Relaxed structures from a DFT study of these cases:
- a parallel bilayer of WSi2N4 in AbBcBbA BcCaCcB stacking; at +2% biaxial strain, sites lettered from the bottom, anions in capitals
- a parallel bilayer of WSi2N4 midway between AbBcBbA BcCaCcB and AbBcBbA CaAbAaC stacking; at +2% biaxial strain, sites lettered from the bottom, anions in capitals
- a parallel bilayer of WSi2N4 in AbBcBbA AbBcBbA stacking; at +2% biaxial strain, sites lettered from the bottom, anions in capitals
- a parallel bilayer of WSi2N4 sliding from AbBcBbA BcCaCcB to AbBcBbA CaAbAaC stacking; at +2% biaxial strain, sites lettered from the bottom, anions in capitals
- a parallel bilayer of WSi2N4 with its upper layer shifted 1/6 of the cell's long diagonal from AbBcBbA AbBcBbA stacking; at +2% biaxial strain, sites lettered from the bottom, anions in capitals
- a parallel bilayer of WSi2N4 with its upper layer shifted 5/12 of the cell's long diagonal from AbBcBbA AbBcBbA stacking; at +2% biaxial strain, sites lettered from the bottom, anions in capitals

They can include metastable forms, forms that only their symmetry keeps from distorting, and reference structures, such as a clean host or a free molecule. Many lattices were held, and may come from another functional.

A free-standing sheet (8 N, 4 Si and 2 W atoms), relaxed in r2SCAN+rVV10:
14
Lattice="2.5574 -1.4765 0 2.5574 1.4765 0 0 0 31" pbc="T T F"
N 0 0 6.845
Si 1.705 0 7.315
N 1.705 0 9.052
W 3.41 0 10.291
N 1.705 0 11.529
Si 1.705 0 13.266
N 0 0 13.735
N 0 0 17.265
Si 1.705 0 17.734
N 1.705 0 19.471
W 3.41 0 20.709
N 1.705 0 21.948
Si 1.705 0 23.685
N 0 0 24.155

A free-standing sheet (8 N, 4 Si and 2 W atoms), relaxed in r2SCAN+rVV10 with the layers' lateral shift held:
14
Lattice="2.5574 -1.4765 0 2.5574 1.4765 0 0 0 31" pbc="T T F"
N 0.01 0 6.974
Si 1.715 0 7.443
N 1.709 0 9.181
W 3.412 0 10.419
N 1.705 0 11.658
Si 1.693 0 13.395
N 5.101 0 13.862
N 0.866 0 17.137
Si 2.569 0 17.605
N 2.558 0 19.342
W 4.26 0 20.581
N 2.553 0 21.819
Si 2.548 0 23.557
N 0.843 0 24.026

A free-standing sheet (8 N, 4 Si and 2 W atoms), relaxed in r2SCAN+rVV10:
14
Lattice="2.5574 -1.4765 0 2.5574 1.4765 0 0 0 31" pbc="T T F"
N 0 0 7.117
Si 1.705 0 7.587
N 1.705 0 9.325
W 3.41 0 10.563
N 1.705 0 11.801
Si 1.705 0 13.539
N 0 0 14.005
N 1.705 0 16.994
Si 3.41 0 17.462
N 3.41 0 19.199
W 0 0 20.437
N 3.41 0 21.676
Si 3.41 0 23.413
N 1.705 0 23.883

A free-standing sheet (8 N, 4 Si and 2 W atoms), relaxed in r2SCAN+rVV10 with the layers' lateral shift held:
14
Lattice="2.5574 -1.4765 0 2.5574 1.4765 0 0 0 31" pbc="T T F"
N 5.111 0 7.094
Si 1.701 0 7.564
N 1.703 0 9.301
W 3.409 0 10.54
N 1.705 0 11.778
Si 1.711 0 13.515
N 0.006 0 13.982
N 2.126 0 17.018
Si 3.832 0 17.485
N 3.836 0 19.222
W 0.427 0 20.461
N 3.838 0 21.699
Si 3.84 0 23.436
N 2.135 0 23.906

A free-standing sheet (8 N, 4 Si and 2 W atoms), relaxed in r2SCAN+rVV10 with the layers' lateral shift held:
14
Lattice="2.5574 -1.4765 0 2.5574 1.4765 0 0 0 31" pbc="T T F"
N 0 0 7.072
Si 1.705 0 7.541
N 1.705 0 9.279
W 3.41 0 10.517
N 1.705 0 11.756
Si 1.706 0 13.493
N 0 0 13.96
N 2.558 0 17.04
Si 4.264 0 17.507
N 4.262 0 19.244
W 0.852 0 20.483
N 4.262 0 21.721
Si 4.262 0 23.459
N 2.557 0 23.928

A free-standing sheet (4 N, 2 Si and 1 W atoms), relaxed in r2SCAN+rVV10:
7
Lattice="2.5574 -1.4765 0 2.5574 1.4765 0 0 0 31" pbc="T T F"
N 0 0 12.054
Si 1.705 0 12.524
N 1.705 0 14.261
W 3.41 0 15.5
N 1.705 0 16.739
Si 1.705 0 18.476
N 0 0 18.946

A free-standing sheet (4 N, 2 Si and 1 W atoms), relaxed in r2SCAN+rVV10:
7
Lattice="2.5395 -1.4765 0 2.5395 1.4765 0 0 0 21" pbc="T T F"
N 5.074 0 7.048
Si 1.692 0 7.521
N 1.697 0 9.258
W 3.391 0 10.5
N 1.697 0 11.742
Si 1.692 0 13.479
N 5.074 0 13.952

A free-standing sheet (4 N, 2 Si and 1 W atoms), relaxed in r2SCAN+rVV10:
7
Lattice="2.5753 -1.4765 0 2.5753 1.4765 0 0 0 21" pbc="T T F"
N 0.004 0 7.061
Si 1.718 0 7.527
N 1.713 0 9.265
W 3.429 0 10.5
N 1.713 0 11.735
Si 1.718 0 13.473
N 0.004 0 13.939

A free-standing sheet (8 N, 4 Si and 2 W atoms), relaxed in rev-vdW-DF2:
14
Lattice="2.5696 -1.4835 0 2.5696 1.4835 0 0 0 32" pbc="T T F"
N 0 0 7.313
Si 1.713 0 7.787
N 1.713 0 9.536
W 3.426 0 10.774
N 1.713 0 12.012
Si 1.713 0 13.761
N 0 0 14.235
N 0 0 17.765
Si 1.713 0 18.239
N 1.713 0 19.988
W 3.426 0 21.226
N 1.713 0 22.464
Si 1.713 0 24.213
N 0 0 24.687

A free-standing sheet (8 N, 4 Si and 2 W atoms), relaxed in rev-vdW-DF2 with the layers' lateral shift held:
14
Lattice="2.5696 -1.4835 0 2.5696 1.4835 0 0 0 32" pbc="T T F"
N 0.009 0 7.435
Si 1.722 0 7.91
N 1.717 0 9.658
W 3.428 0 10.896
N 1.713 0 12.135
Si 1.701 0 13.883
N 5.126 0 14.357
N 0.869 0 17.643
Si 2.58 0 18.117
N 2.57 0 19.865
W 4.281 0 21.104
N 2.566 0 22.342
Si 2.561 0 24.09
N 0.848 0 24.565

A free-standing sheet (8 N, 4 Si and 2 W atoms), relaxed in rev-vdW-DF2:
14
Lattice="2.5696 -1.4835 0 2.5696 1.4835 0 0 0 32" pbc="T T F"
N 0 0 7.586
Si 1.713 0 8.061
N 1.713 0 9.809
W 3.426 0 11.048
N 1.713 0 12.286
Si 1.713 0 14.034
N 0 0 14.506
N 1.713 0 17.492
Si 3.426 0 17.966
N 3.426 0 19.714
W 0 0 20.952
N 3.426 0 22.191
Si 3.426 0 23.939
N 1.713 0 24.414

A free-standing sheet (8 N, 4 Si and 2 W atoms), relaxed in rev-vdW-DF2 with the layers' lateral shift held:
14
Lattice="2.5696 -1.4835 0 2.5696 1.4835 0 0 0 32" pbc="T T F"
N 5.135 0 7.56
Si 1.709 0 8.035
N 1.711 0 9.783
W 3.425 0 11.021
N 1.713 0 12.26
Si 1.719 0 14.008
N 0.006 0 14.481
N 2.136 0 17.518
Si 3.851 0 17.992
N 3.854 0 19.74
W 0.429 0 20.979
N 3.856 0 22.217
Si 3.858 0 23.965
N 2.145 0 24.44

A free-standing sheet (8 N, 4 Si and 2 W atoms), relaxed in rev-vdW-DF2 with the layers' lateral shift held:
14
Lattice="2.5696 -1.4835 0 2.5696 1.4835 0 0 0 32" pbc="T T F"
N 0 0 7.538
Si 1.713 0 8.012
N 1.713 0 9.761
W 3.426 0 10.999
N 1.713 0 12.237
Si 1.714 0 13.985
N 0.001 0 14.459
N 2.57 0 17.541
Si 4.284 0 18.015
N 4.282 0 19.763
W 0.856 0 21.001
N 4.282 0 22.239
Si 4.282 0 23.988
N 2.569 0 24.462

A free-standing sheet (4 N, 2 Si and 1 W atoms), relaxed in rev-vdW-DF2:
7
Lattice="2.5696 -1.4835 0 2.5696 1.4835 0 0 0 32" pbc="T T F"
N 0 0 12.539
Si 1.713 0 13.013
N 1.713 0 14.762
W 3.426 0 16
N 1.713 0 17.238
Si 1.713 0 18.987
N 0 0 19.461

A free-standing sheet (4 N, 2 Si and 1 W atoms), relaxed in rev-vdW-DF2:
7
Lattice="2.5516 -1.4835 0 2.5516 1.4835 0 0 0 21" pbc="T T F"
N 5.098 0 7.032
Si 1.7 0 7.511
N 1.705 0 9.259
W 3.407 0 10.5
N 1.705 0 11.741
Si 1.7 0 13.489
N 5.098 0 13.968

A free-standing sheet (4 N, 2 Si and 1 W atoms), relaxed in rev-vdW-DF2:
7
Lattice="2.5875 -1.4835 0 2.5875 1.4835 0 0 0 21" pbc="T T F"
N 0.005 0 7.045
Si 1.727 0 7.516
N 1.721 0 9.265
W 3.445 0 10.5
N 1.721 0 11.735
Si 1.727 0 13.484
N 0.005 0 13.955

A free-standing sheet (8 N, 4 Si and 2 W atoms), relaxed in optB86b-vdW:
14
Lattice="2.5691 -1.4833 0 2.5691 1.4833 0 0 0 32" pbc="T T F"
N 0 0 7.322
Si 1.713 0 7.799
N 1.713 0 9.547
W 3.425 0 10.786
N 1.713 0 12.024
Si 1.713 0 13.773
N 0 0 14.25
N 0 0 17.75
Si 1.713 0 18.227
N 1.713 0 19.976
W 3.425 0 21.214
N 1.713 0 22.453
Si 1.713 0 24.201
N 0 0 24.678

A free-standing sheet (8 N, 4 Si and 2 W atoms), relaxed in optB86b-vdW with the layers' lateral shift held:
14
Lattice="2.5691 -1.4833 0 2.5691 1.4833 0 0 0 32" pbc="T T F"
N 0.009 0 7.435
Si 1.722 0 7.912
N 1.717 0 9.661
W 3.428 0 10.899
N 1.713 0 12.138
Si 1.701 0 13.886
N 5.125 0 14.363
N 0.869 0 17.637
Si 2.58 0 18.114
N 2.569 0 19.862
W 4.28 0 21.101
N 2.565 0 22.339
Si 2.56 0 24.088
N 0.847 0 24.565

A free-standing sheet (8 N, 4 Si and 2 W atoms), relaxed in optB86b-vdW:
14
Lattice="2.5691 -1.4833 0 2.5691 1.4833 0 0 0 32" pbc="T T F"
N 0 0 7.586
Si 1.713 0 8.063
N 1.713 0 9.812
W 3.425 0 11.051
N 1.713 0 12.289
Si 1.713 0 14.038
N 0 0 14.512
N 1.713 0 17.486
Si 3.425 0 17.963
N 3.425 0 19.711
W 0 0 20.95
N 3.425 0 22.188
Si 3.425 0 23.937
N 1.713 0 24.414

A free-standing sheet (8 N, 4 Si and 2 W atoms), relaxed in optB86b-vdW with the layers' lateral shift held:
14
Lattice="2.5691 -1.4833 0 2.5691 1.4833 0 0 0 32" pbc="T T F"
N 5.134 0 7.558
Si 1.709 0 8.035
N 1.711 0 9.784
W 3.424 0 11.023
N 1.713 0 12.261
Si 1.719 0 14.01
N 0.006 0 14.485
N 2.136 0 17.514
Si 3.85 0 17.991
N 3.853 0 19.739
W 0.429 0 20.978
N 3.855 0 22.216
Si 3.857 0 23.965
N 2.145 0 24.442

A free-standing sheet (8 N, 4 Si and 2 W atoms), relaxed in optB86b-vdW with the layers' lateral shift held:
14
Lattice="2.5691 -1.4833 0 2.5691 1.4833 0 0 0 32" pbc="T T F"
N 0 0 7.538
Si 1.712 0 8.015
N 1.712 0 9.764
W 3.425 0 11.002
N 1.712 0 12.241
Si 1.714 0 13.989
N 0.001 0 14.465
N 2.57 0 17.535
Si 4.283 0 18.011
N 4.281 0 19.759
W 0.856 0 20.998
N 4.281 0 22.236
Si 4.281 0 23.985
N 2.569 0 24.462

A free-standing sheet (4 N, 2 Si and 1 W atoms), relaxed in optB86b-vdW:
7
Lattice="2.5691 -1.4833 0 2.5691 1.4833 0 0 0 32" pbc="T T F"
N 0 0 12.536
Si 1.713 0 13.013
N 1.713 0 14.761
W 3.425 0 16
N 1.713 0 17.239
Si 1.713 0 18.987
N 0 0 19.464

A free-standing sheet (4 N, 2 Si and 1 W atoms), relaxed in optB86b-vdW:
7
Lattice="2.5511 -1.4833 0 2.5511 1.4833 0 0 0 21" pbc="T T F"
N 5.098 0 7.029
Si 1.699 0 7.51
N 1.704 0 9.258
W 3.407 0 10.5
N 1.704 0 11.742
Si 1.699 0 13.49
N 5.098 0 13.971

A free-standing sheet (4 N, 2 Si and 1 W atoms), relaxed in optB86b-vdW:
7
Lattice="2.5871 -1.4833 0 2.5871 1.4833 0 0 0 21" pbc="T T F"
N 0.005 0 7.042
Si 1.726 0 7.515
N 1.721 0 9.264
W 3.444 0 10.5
N 1.721 0 11.736
Si 1.726 0 13.485
N 0.005 0 13.958

A free-standing sheet (8 N, 4 Si and 2 W atoms), relaxed in LDA:
14
Lattice="2.5484 -1.4713 0 2.5484 1.4713 0 0 0 31" pbc="T T F"
N 0 0 6.817
Si 1.699 0 7.284
N 1.699 0 9.019
W 3.398 0 10.243
N 1.699 0 11.467
Si 1.699 0 13.202
N 0 0 13.669
N 0 0 17.331
Si 1.699 0 17.798
N 1.699 0 19.533
W 3.398 0 20.757
N 1.699 0 21.981
Si 1.699 0 23.716
N 0 0 24.183

A free-standing sheet (8 N, 4 Si and 2 W atoms), relaxed in LDA with the layers' lateral shift held:
14
Lattice="2.5484 -1.4713 0 2.5484 1.4713 0 0 0 31" pbc="T T F"
N 0.006 0 6.969
Si 1.705 0 7.436
N 1.702 0 9.171
W 3.4 0 10.395
N 1.699 0 11.619
Si 1.691 0 13.355
N 5.088 0 13.821
N 0.858 0 17.179
Si 2.556 0 17.645
N 2.548 0 19.381
W 4.246 0 20.605
N 2.546 0 21.829
Si 2.542 0 23.564
N 0.843 0 24.031

A free-standing sheet (8 N, 4 Si and 2 W atoms), relaxed in LDA:
14
Lattice="2.5484 -1.4713 0 2.5484 1.4713 0 0 0 31" pbc="T T F"
N 0 0 7.163
Si 1.699 0 7.629
N 1.699 0 9.365
W 3.398 0 10.589
N 1.699 0 11.813
Si 1.699 0 13.548
N 0 0 14.012
N 1.699 0 16.986
Si 3.398 0 17.452
N 3.398 0 19.188
W 0 0 20.411
N 3.398 0 21.635
Si 3.398 0 23.371
N 1.699 0 23.838

A free-standing sheet (8 N, 4 Si and 2 W atoms), relaxed in LDA with the layers' lateral shift held:
14
Lattice="2.5484 -1.4713 0 2.5484 1.4713 0 0 0 31" pbc="T T F"
N 5.093 0 7.127
Si 1.695 0 7.594
N 1.697 0 9.33
W 3.397 0 10.553
N 1.699 0 11.777
Si 1.704 0 13.513
N 0.005 0 13.977
N 2.119 0 17.022
Si 3.819 0 17.487
N 3.822 0 19.223
W 0.425 0 20.447
N 3.824 0 21.671
Si 3.826 0 23.406
N 2.127 0 23.873

A free-standing sheet (8 N, 4 Si and 2 W atoms), relaxed in LDA with the layers' lateral shift held:
14
Lattice="2.5484 -1.4713 0 2.5484 1.4713 0 0 0 31" pbc="T T F"
N 0 0 7.101
Si 1.699 0 7.567
N 1.699 0 9.303
W 3.398 0 10.527
N 1.699 0 11.751
Si 1.7 0 13.486
N 0 0 13.952
N 2.549 0 17.048
Si 4.249 0 17.514
N 4.247 0 19.249
W 0.849 0 20.473
N 4.247 0 21.697
Si 4.247 0 23.433
N 2.548 0 23.899

A free-standing sheet (4 N, 2 Si and 1 W atoms), relaxed in LDA:
7
Lattice="2.5484 -1.4713 0 2.5484 1.4713 0 0 0 31" pbc="T T F"
N 0 0 12.074
Si 1.699 0 12.541
N 1.699 0 14.276
W 3.398 0 15.5
N 1.699 0 16.724
Si 1.699 0 18.459
N 0 0 18.926

A free-standing sheet (4 N, 2 Si and 1 W atoms), relaxed in LDA:
7
Lattice="2.5306 -1.4713 0 2.5306 1.4713 0 0 0 21" pbc="T T F"
N 5.056 0 7.067
Si 1.686 0 7.538
N 1.691 0 9.273
W 3.38 0 10.5
N 1.691 0 11.727
Si 1.686 0 13.462
N 5.056 0 13.933

A free-standing sheet (4 N, 2 Si and 1 W atoms), relaxed in LDA:
7
Lattice="2.5662 -1.4713 0 2.5662 1.4713 0 0 0 21" pbc="T T F"
N 0.005 0 7.08
Si 1.712 0 7.543
N 1.707 0 9.279
W 3.416 0 10.5
N 1.707 0 11.721
Si 1.712 0 13.457
N 0.005 0 13.92

A free-standing sheet (8 N, 4 Si and 2 W atoms), relaxed in r2SCAN+rVV10 with the layers' lateral shift held:
14
Lattice="2.5574 -1.4765 0 2.5574 1.4765 0 0 0 31" pbc="T T F"
N 2.557 1.467 7.037
Si 1.705 -0.01 7.507
N 1.705 -0.005 9.244
W 3.41 -0.002 10.483
N 1.705 0 11.721
Si 1.706 0.012 13.458
N 2.558 -1.462 13.925
N 2.558 0.355 17.075
Si 4.263 0.357 17.542
N 4.262 0.369 19.279
W 0.852 0.372 20.517
N 4.262 0.374 21.756
Si 4.262 0.379 23.493
N 2.557 0.379 23.963
